Computed values

Cu4NiPd7Sn4 (space group P-43m, no. 215); SCAN+rVV10 (remark: doubtful: it includes the strain energy of another functional's geometry); Ni2CuSn–Pd2CuSn mixing energy (Fm-3m endmembers as reference): 10.25 meV per atom